Computed values

- one Ne atom on free-standing graphene with a 21.8° tilt boundary of pentagons and heptagons: rev-vdW-DF2 on r²SCAN+rVV10 geometries (remark: r2SCAN+rVV10 missed its lab check on the few such cases measured; partly strain, at r2SCAN+rVV10's lattice constant) energy relative to the free gas (at the transition state for passing through) 12.53 eV, barrier to pass through the sheet from its physisorption well 12.57 eV
- single HCl molecule interacting with a perfect freestanding hexagonal SiO₂ bilayer: HSE06-D3(BJ) on r²SCAN+rVV10 geometries (remark: r2SCAN+rVV10 missed its lab check on the few such cases measured; partly strain, at r2SCAN+rVV10's lattice constant) energy relative to the free gas (at the transition state for passing through) 1.44 eV, barrier to pass through the sheet from its physisorption well 1.63 eV, barrier from its well within the opening to the highest point of its way through 1.33 eV
- one N2 molecule on free-standing monolayer h-BN with a four-atom hole (one N and its three neighbours) whose 6 rim atoms are replaced by O: r²SCAN+rVV10 (remark: r2SCAN+rVV10 missed its lab check on the few such cases measured) energy relative to the free gas (at the transition state for passing through) 0.72 eV, adsorption energy (in its physisorption well, negative if bound) -0.149 eV, barrier to pass through the sheet from its physisorption well 0.87 eV
- one CO molecule on free-standing graphene with a six-atom hole (one ring) whose 6 rim atoms are replaced by O: RPBE-D3(0) on r²SCAN+rVV10 geometries (remark: r2SCAN+rVV10 missed its lab check on the few such cases measured; partly strain, at r2SCAN+rVV10's lattice constant) energy relative to the free gas (at the transition state for passing through) 0.172 eV, barrier to pass through the sheet from its physisorption well 0.313 eV
- one He atom on free-standing graphene with a six-atom hole (one ring) whose 6 rim atoms each carry one H: HSE06-D3(BJ) on r²SCAN+rVV10 geometries (remark: r2SCAN+rVV10 missed its lab check on the few such cases measured; partly strain, at r2SCAN+rVV10's lattice constant) energy relative to the free gas (at the transition state for passing through) 0.42 eV, barrier to pass through the sheet from its physisorption well 0.44 eV
- one He atom on free-standing monolayer h-BN with a single N vacancy, the relaxed defect's two sides differ, and one is called the upper: RPBE-D3(0) on r²SCAN+rVV10 geometries (remark: r2SCAN+rVV10 missed its lab check on the few such cases measured; partly strain, at r2SCAN+rVV10's lattice constant) energy relative to the free gas (at the transition state for passing through) 3.66 eV, barrier to pass through the sheet from its physisorption well on the upper side 3.68 eV
- one Ar atom on free-standing monolayer h-BN with a four-atom hole (one N and its three neighbours) whose 6 rim atoms are replaced by O: HSE06-D3(BJ) on r²SCAN+rVV10 geometries (remark: r2SCAN+rVV10 missed its lab check on the few such cases measured; partly strain, at r2SCAN+rVV10's lattice constant) energy relative to the free gas (at the transition state for passing through) 1.39 eV, barrier to pass through the sheet from its physisorption well 1.50 eV
- atomic neon (one atom) on a pristine freestanding monolayer h-BN nanosheet: RPBE-D3(0) on r²SCAN+rVV10 geometries (remark: r2SCAN+rVV10 missed its lab check on the few such cases measured; bonds of the sheet break open; partly strain, at r2SCAN+rVV10's lattice constant) energy relative to the free gas (at the transition state for passing through) 11.53 eV, barrier to pass through the sheet from its physisorption well 11.56 eV
- one Kr atom on free-standing monolayer h-BN with a six-atom hole (one ring) whose 6 rim atoms each carry one H: HSE06-D3(BJ) on r²SCAN+rVV10 geometries (remark: r2SCAN+rVV10 missed its lab check on the few such cases measured; partly strain, at r2SCAN+rVV10's lattice constant) energy relative to the free gas (at the transition state for passing through) 2.24 eV, barrier to pass through the sheet from its physisorption well 2.37 eV
- one H2 molecule on free-standing monolayer 1H-WS2 with one S vacancy in the upper face: RPBE-D3(0) on r²SCAN+rVV10 geometries (remark: r2SCAN+rVV10 missed its lab check on the few such cases measured; one such state, which may not be the lowest) energy relative to the free gas (dissociated and chemisorbed) -0.27 eV
- one Xe atom on free-standing monolayer h-BN with a triangular nine-atom hole (six B and three N) whose 9 rim atoms each carry one H: r²SCAN+rVV10 (remark: r2SCAN+rVV10 missed its lab check on the few such cases measured) energy relative to the free gas (at the transition state for passing through) 0.37 eV, adsorption energy (in its physisorption well, negative if bound) -0.198 eV, barrier to pass through the sheet from its physisorption well 0.56 eV
- one H2O molecule on free-standing monolayer 1H-WSe2 with two Se vacancies, one in each face and as close as they can be: rev-vdW-DF2 on r²SCAN+rVV10 geometries (remark: r2SCAN+rVV10 missed its lab check on the few such cases measured; one such state, which may not be the lowest) energy relative to the free gas (dissociated and chemisorbed) -2.17 eV
- one H2O molecule on free-standing pristine monolayer InSe: rev-vdW-DF2 on r²SCAN+rVV10 geometries (remark: r2SCAN+rVV10 missed its lab check on the few such cases measured; bonds of the sheet break open; partly strain, at r2SCAN+rVV10's lattice constant) energy relative to the free gas (at the transition state for passing through) 1.66 eV, barrier to pass through the sheet from its physisorption well 1.80 eV
- one He atom on unsupported pristine monolayer WS₂ in the 1H phase: RPBE-D3(0) on r²SCAN+rVV10 geometries (remark: r2SCAN+rVV10 missed its lab check on the few such cases measured; partly strain, at r2SCAN+rVV10's lattice constant) energy relative to the free gas (at the transition state for passing through) 6.01 eV, barrier to pass through the sheet from its physisorption well 6.05 eV, barrier from its well within the opening to the highest point of its way through 0.078 eV
- atomic krypton (one atom) on a free-standing pristine two-layer sheet of hexagonal SiO₂: r²SCAN+rVV10 (remark: r2SCAN+rVV10 missed its lab check on the few such cases measured) energy relative to the free gas (at the transition state for passing through) 1.79 eV, adsorption energy (in its physisorption well, negative if bound) -0.135 eV, energy relative to the free gas (in its well within the opening) 0.217 eV, barrier to pass through the sheet from its physisorption well 1.93 eV, barrier from its well within the opening to the highest point of its way through 1.57 eV
- one He atom on free-standing monolayer 1H-MoS2 with one Mo vacancy: r²SCAN+rVV10 (remark: r2SCAN+rVV10 missed its lab check on the few such cases measured) energy relative to the free gas (at the transition state for passing through) 1.43 eV, adsorption energy (in its physisorption well, negative if bound) -0.011 eV, energy relative to the free gas (in its well within the opening) 0.69 eV, barrier to pass through the sheet from its physisorption well 1.45 eV, barrier from its well within the opening to the highest point of its way through 0.74 eV
- one He atom on free-standing pristine monolayer 1T-PtSe2: r²SCAN+rVV10 (remark: r2SCAN+rVV10 missed its lab check on the few such cases measured; bonds of the sheet break open) energy relative to the free gas (at the transition state for passing through) 4.20 eV, barrier to pass through the sheet from its physisorption well 4.21 eV
- one He atom on unsupported pristine monolayer WSe₂ in the 1H phase: rev-vdW-DF2 on r²SCAN+rVV10 geometries (remark: r2SCAN+rVV10 missed its lab check on the few such cases measured; the top may be in a higher spin state; partly strain, at r2SCAN+rVV10's lattice constant) energy relative to the free gas (at the transition state for passing through) 4.93 eV, barrier to pass through the sheet from its physisorption well 4.96 eV, barrier from its well within the opening to the highest point of its way through 0.13 eV
- one Kr atom on free-standing graphene with a six-atom hole (one ring) whose 6 rim atoms each carry one H: HSE06-D3(BJ) on r²SCAN+rVV10 geometries (remark: r2SCAN+rVV10 missed its lab check on the few such cases measured; partly strain, at r2SCAN+rVV10's lattice constant) energy relative to the free gas (at the transition state for passing through) 3.05 eV, barrier to pass through the sheet from its physisorption well 3.21 eV
- one Ar atom on free-standing pristine monolayer InSe: HSE06-D3(BJ) on r²SCAN+rVV10 geometries (remark: r2SCAN+rVV10 missed its lab check on the few such cases measured; partly strain, at r2SCAN+rVV10's lattice constant) energy relative to the free gas (at the transition state for passing through) 4.98 eV, barrier to pass through the sheet from its physisorption well 5.10 eV, barrier from its well within the opening to the highest point of its way through 2.63 eV
- single Xe atom on freestanding graphene with one O-substituted nanopore (six-carbon ring removed, all 6 rim C atoms replaced): HSE06-D3(BJ) on r²SCAN+rVV10 geometries (remark: r2SCAN+rVV10 missed its lab check on the few such cases measured; partly strain, at r2SCAN+rVV10's lattice constant) energy relative to the free gas (at the transition state for passing through) 1.35 eV, barrier to pass through the sheet from its physisorption well 1.55 eV
- one Ar atom on free-standing graphene with a six-atom hole (one ring) whose 6 rim atoms each carry one H: r²SCAN+rVV10 (remark: r2SCAN+rVV10 missed its lab check on the few such cases measured) energy relative to the free gas (at the transition state for passing through) 2.18 eV, adsorption energy (in its physisorption well, negative if bound) -0.142 eV, barrier to pass through the sheet from its physisorption well 2.32 eV
- one Ar atom on unsupported pristine monolayer MoS₂ in the 1H phase: RPBE-D3(0) on r²SCAN+rVV10 geometries (remark: r2SCAN+rVV10 missed its lab check on the few such cases measured; partly strain, at r2SCAN+rVV10's lattice constant) energy relative to the free gas (at the transition state for passing through) 13.47 eV, barrier to pass through the sheet from its physisorption well 13.56 eV
- one Ne atom on free-standing monolayer 1H-MoS2 with one Mo vacancy: HSE06-D3(BJ) on r²SCAN+rVV10 geometries (remark: r2SCAN+rVV10 missed its lab check on the few such cases measured; partly strain, at r2SCAN+rVV10's lattice constant) energy relative to the free gas (at the transition state for passing through) 2.23 eV, barrier to pass through the sheet from its physisorption well 2.28 eV, barrier from its well within the opening to the highest point of its way through 0.62 eV